Calculated properties

According to rev-vdW-DF2, the decomposition of *RhCl(CO)2 to *RhCl(CO) and *CO on NH-modified Rh(111) (NH coverage 4.0 nm⁻²) (supercell area of 1.01 nm²) (remark: the barrier may be too high, as the path starts above the reactants' lowest state; the layer rearranges into a higher form than its reference, and a lower one may exist; the saddle is mainly another motion than the bond's breaking) has a Rh–C distance in the transition state, breaking bond of 2.12 angstrom, a magnitude of the imaginary frequency at the transition state in the rigid-slab approximation of 21 cm^-1, a Q_ads^TS (Bader, net) of -0.74 e and a ZPE(TS) − ZPE(reactant state) of -0.03 eV. At the r²SCAN+rVV10 level, o-HfO2 (Pca2₁, polar) ((111) film, +3% biaxial strain, single domain, axis 1 = long axis, axis 3 ∥ P (fluorite reference)) (remark: not checked against measurements) shows a piezoelectric modulus d33,f of a laterally clamped film along the surface normal of -0.38 pm/V. At the r²SCAN ΔSCF on r²SCAN+rVV10 geometries level, a Ge atom (bonded to 4 Cl, and to O of the surface) of intact adsorbed GeCl4 on amorphous Al2O3 surface with OH at an areal density of 7.2 nm⁻² (0.90 nm⁻² coverage) (remark: not checked against measurements; one small patch, and a learned potential made the glass; the surface is metastable, as it has a lower form; a 3p hole stands in for the 3d one; a bond of the surface opens) shows a Ge 3d5/2 core-level shift with respect to Ge bound to 4 Cl atoms in gaseous GeCl4 of -1.90 eV, a Ge 3d5/2 BE shift, initial-state part (reference: Ge bonded to 4 Cl in gas-phase GeCl4) of -0.91 eV and a Ge 3d5/2 core-level shift minus its initial-state part, relative to Ge bonded to 4 Cl in gas-phase GeCl4 of -0.99 eV. At the CCSD(T)//ωB97X-D3(BJ) level, the gas-phase dissociative electron attachment e⁻ + SnF2Br2 → SnF2Br + Br⁻ (remark: not checked against measurements) shows a thermochemical reaction threshold ΔE(0 K) of -0.20 eV. According to r²SCAN-D4//PBE0-D3(BJ), the gas-phase reaction Sn(NH2)2(NMe2)2 → Sn(NH2)2(NMe2) + NMe2 (remark: not checked against measurements) has a ΔH_diss(298 K) of the bond of 194.7 kJ mol⁻¹. At the r²SCAN with spin–orbit coupling + Boltzmann transport with a constant mean free path level, Pt2Al (Pnma) (r2SCAN structure, axes b < a < c) (remark: the same calculation in r2SCAN missed its lab check) shows an effective carrier density derived from the magnitude of the averaged Hall coefficient at 295 K of 3.21 ×10²² cm⁻³ and a μ_H(295 K) per nm of mean free path of 1.16 cm² V⁻¹ s⁻¹. According to r²SCAN, the 12 O atoms (those within 4 Å of the defect) at an O vacancy (charge +2; the missing O was bonded to 2 In and 2 Zn; nearest metals Zn at 2.5 Å, Zn at 2.5 Å, In at 2.5 Å, In at 3.0 Å and Zn at 3.1 Å) in amorphous phase of In-Ga-Zn-O with 2:1:3 cation stoichiometry (remark: not checked against measurements; a learned potential made the glass; without the cell's charged background, about 0.2 eV higher per unit of positive charge) has a mean initial-state chemical shift in O 1s binding energy with respect to the same sites in the defect-free host of 0.20 eV. At the PBE0-D3(BJ)//ωB97X-D3(BJ) level, the gas-phase dissociative electron attachment e⁻ + CH2CHO → CH2=C=O + H⁻ (parent molecule: vinoxy radical) (remark: not checked against measurements) shows a thermochemical reaction threshold ΔE(0 K) of 0.96 eV. According to r²SCAN + T-matrix and Boltzmann transport, a substitutional O atom (O_{Si}) in Si (1×10²⁰ defects per cm³, -1 charge state, spin 1/2, O relaxed to an interstitial-like position next to its vacated site, excluding scattering by free carriers) (remark: this method missed its lab check on dopants that give free carriers; leaves out scattering by the defect's spin or reorientation) has an average inverse phonon lifetime due to defects at 1 THz of 0.38 ns⁻¹, an average inverse phonon lifetime due to defects at 1.5 THz of 2.5 ns⁻¹, an average inverse phonon lifetime due to defects at 2 THz of 12 ns⁻¹, an average inverse phonon lifetime due to defects at 3 THz of 240 ns⁻¹, an average inverse phonon lifetime due to defects at 4 THz of 160 ns⁻¹ and an average inverse phonon lifetime due to defects at 6 THz of 150 ns⁻¹. At the PBEsol (partly with r²SCAN force constants) + T-matrix and Boltzmann transport level, Al-site W (W_{Al}) in AlAs (+1 charge state with 2 unpaired e⁻, excluding scattering by free carriers) (remark: the same calculation in r2SCAN missed its lab check on dopants that give free carriers; the defect's scattering is probably a little low; leaves out scattering by the defect's spin or reorientation) shows a defect concentration giving Δκ_L/κ_L,0 = −10% at 300 K of 2.1e+18 cm^-3 and a defect concentration giving Δκ_L/κ_L,0 = −50% at 300 K of 3.9e+19 cm^-3. According to r²SCAN, an O atom (bonded to 1 In and 2 Ga at 1.81 to 2.15 Å) in a-InGaZnO4 (quenched structure 4, no defects) (remark: such values missed their lab check; a learned potential made the glass) has a ¹⁷O quadrupolar coupling constant C_Q of 5.30 MHz and a quadrupolar asymmetry of 0.50. At the RPBE on r²SCAN geometries level, substitutional Ir on the Ti site in amorphous Ti47N33O20 (site-averaged) (remark: not checked against measurements; a learned potential made the glass) shows a site-substitution energy against elemental bulk Ir and Ti of 3.54 eV. According to HSE06 (relaxed in HSE06), hydrogen interstitial (H_i) in amorphous Ga-Zn oxide with Ga:Zn = 1:5 (E_F at CBM, ½H2 as reference state, 150-atom structure no. 1) (remark: a learned potential made the glass; not checked against measurements; includes a lasting rearrangement of the glass) has a lowest formation energy over all sites for a hydroxyl next to two trapped electrons at charge -1 of -0.16 eV. According to RPBE-D3//r²SCAN+rVV10, TiCl4 adsorbed on the fluorinated wurtzite ZnO(10-10) surface with a surface F density of 11.9 nm⁻² (adsorbed without dissociation, 0.75/nm²) (remark: not checked against measurements; partly dissociated, with a bond stretched by over 18%; the surface is metastable, as it has a lower form; at best metastable, as a reacted form is lower in r2SCAN+rVV10; a bond of the surface opens) has an adsorption energy E_ads (negative = exothermic) of -0.45 eV. According to ωB97X-D3(BJ), gaseous Mo(CO)3(PMe3) (name: tricarbonyl(trimethylphosphine)molybdenum) has a ZPE of 3.834 eV. At the rev-vdW-DF2 level, Mo(110) with adsorbed SiCl4 (remark: this method missed its lab check on binding energies) shows a ΔG of adsorption at 200 °C and a pressure of 10 Pa, harmonic adsorbate model of 0.51 eV, a ΔG of adsorption at 300 °C and a pressure of 10 Pa, harmonic adsorbate model of 0.75 eV and a ΔG of adsorption at 400 °C and a pressure of 10 Pa, harmonic adsorbate model of 0.98 eV. At the r²SCAN+rVV10 on rev-vdW-DF2 geometries level, an ordered monolayer of the carboxylic acid C5H10O2 (R-COOH → RCOO* + ½ H2, R = butyl) on clean TiN(100) surface (Γ = 4.48 molecules nm⁻², 2/cell) (remark: this kind of calculation missed its lab check; such changes were mostly too negative) shows an overlayer-induced change in work function ΔW of 0.21 eV. At the TASK level, defect complex V_In + 2 H near the heterointerface of an amorphous HfO2 film on amorphous In3GaZn2O8 (within non-crystalline In3GaZn2O8, 3.2 Å from interface no. 1) (remark: one site in one model; one charge is only metastable; the glass itself may hold the carrier; the passivant doesn't stay bonded at the defect; the same calculation in HSE06 missed its lab check) shows an ε(+1/0) − E_VBM, a-In3GaZn2O8 of -0.47 eV and an ε(+1/-1) − E_VBM, a-In3GaZn2O8 of -0.38 eV. At the one-shot HSE06 on r²SCAN+rVV10 orbitals and geometries level, a freestanding (0001)-oriented film of wurtzite GaN (P63mc, 6 cation layers thick) ((2×2) cell, OH⁻(ads) on the (+) face, H⁺(ads) on the (−) face, 3 of each per 35 Å²) (remark: not checked against measurements; sensitive to the arrangement of H; the k-mesh can miss a band edge) shows an electron affinity χ of the positively poled surface, referenced to the bulk conduction band minimum of 4.37 eV and an electron affinity from the bulk CBM at the negative polar surface of 1.66 eV. At the r²SCAN level, B interstitial at the (110) twin boundary in MnP-type NiSi (0.68 nm² per solute atom) (remark: not checked against measurements) shows a ΔE_seg for the preferred segregation site, vs an interstitial site in bulk NiSi (<0 = bound) of -0.45 eV. According to RPBE, a single W adatom on one layer of pseudomorphic Re on Ru(0001) (remark: not checked against measurements; the added element's arrangement is assumed) has a minimum activation energy for surface diffusion by hopping of 0.505 eV. At the RPBE//rev-vdW-DF2 level, Pt(CH3)3* decomposition to Pt(CH3)2* + CH3* on an Si-terminated PtSi(011) slab with axes labelled so that b < a < c (remark: no saddle was found on the path; the top lies below the separated reactants or products) shows an energy of the highest point on the proposed path relative to the adsorbed reactant of -0.01 eV. At the r²SCAN + Boltzmann transport with a constant mean free path level, Chevrel phase InMo6Se8 (R-3) (at the r2SCAN equilibrium geometry) (remark: this method missed its lab check; a component's sign depends on the scattering that is assumed; the bands' parts of the mean Hall coefficient nearly cancel, so unequal scattering could change even its sign) shows an ordinary R_H at 295 K (H ∥ a, low-field limit, negative if electron-like) of 1.65 ×10⁻¹⁰ m³/C, an ordinary part of the weak-field Hall coefficient at 295 K for H//c (R_H < 0 if electron-like) of -5.75 ×10⁻¹⁰ m³/C and an ordinary R_H at 295 K (low-field limit, directional average, negative if electron-like) of -0.817 ×10⁻¹⁰ m³/C. According to rev-vdW-DF2//r²SCAN+rVV10, the reaction Ru(tmm)(CO)3 → C7H5O3Ru* + H* (by C-H scission; Ru(tmm)(CO)3 = tricarbonyl(trimethylenemethane)ruthenium) at a full inhibitor layer of trimethoxy(propyl)silane (bound by Si(nPr)(OMe)3 → SiC6H15O3* + ½ H2; 1.8 per nm²) on Pt (111), bare (surface cell area 1.67 nm²) (remark: not checked against measurements) has a ΔE_r for forming the adsorbed products from the non-interacting reactants of 0.37 eV. At the rev-vdW-DF2 level, Ta-substituted Ir(100) (one host atom replaced in the top layer) (remark: this method missed its lab check on pure metals; the real surface reconstructs, unlike this one) shows a reaction energy ΔE for host + Ta(s) → Ta-substituted host + Ir(s) of -1.62 eV and an energy of the impurity at this site relative to the same kind of site 3.8 Å deep (negative means more stable here) of 0.30 eV. At the r²SCAN+rVV10 level, orthorhombic Pbca (antipolar) ZrO2 doped with Si at a 6.25% cation-site fraction and made O-deficient by uncompensated vacancies on 1.56% of O sites (σ = 0, single SQS configuration, Zr30Si2O63) shows a mean Bader net atomic charge on silicon of 2.56 e, a mean Bader net atomic charge on zirconium of 2.69 e and a mean Bader net atomic charge on oxygen of -1.36 e. At the ωB97M-V//ωB97X-D3(BJ) level, Br⁻ production by DEA to gas-phase GaF2Br with GaF2 as the neutral fragment (remark: not checked against measurements) shows a thermochemical reaction threshold ΔE(0 K) of 0.23 eV. According to HSE06, Hf on Ge's site in zinc-blende GeSi (F-43m) (with the pure elements as reservoirs) (remark: a hybrid suits this metal reservoir poorly; not checked against measurements) has a defect formation energy E^f for a mid-gap Fermi level of 2.61 eV, an energetically most favorable charge state, Fermi level halfway between VBM and CBM of 0.00 e and a defect formation energy ΔH_D,q (q = 0, E_F = E_V) of 2.61 eV. At the r²SCAN-D4//ωB97X-D3(BJ) level, gaseous ZrOI (name: iodooxozirconium) (remark: not checked against measurements; probably a little low, as the bonds to iodine come out too short) shows a vertical electron affinity EA_v of 1.42 eV and an anion vertical detachment energy of 1.55 eV. According to ωB97M-V//ωB97X-D3(BJ), the gas-phase ion-pair formation e⁻ + AlH2(SiMe3) → AlH(SiMe3)⁺ + H⁻ + e⁻ (remark: not checked against measurements) has a thermochemical reaction threshold ΔE(0 K) of 8.63 eV. At the r²SCAN+rVV10 level, the etch step (*N)3Si(NH2) + HF(g) + NH3(g) → (*N)3SiF + NH3(g) + NH3(g) (HF replacing NH2, with NH3 as the proton's relay) on amorphous Si3N4 with 4.3 NH2 and 4.3 NH per nm² (at the Si that starts bonded to N at 1.73, N at 1.73, N at 1.79 and N at 1.79 Å, whose 1.73 Å bond breaks, 1.16 nm² cell) (remark: one patch of a glass that a learned potential made; one site of one small amorphous model; the surface is metastable, as it has a lower form) shows a position of the slab's highest filled level prior to reaction, with the vacuum level set to zero of -4.52 eV and a lowest unoccupied level of the slab relative to the vacuum level before reaction of -0.78 eV. At the B2GP-PLYP-D3(BJ)//ωB97X-D3(BJ) level, the gas-phase dissociative ionization e⁻ + ZnMe2(PH3) → ZnMe2⁺ + PH3 + 2 e⁻ (remark: not checked against measurements) shows a thermochemical reaction threshold ΔE(0 K) of 8.98 eV.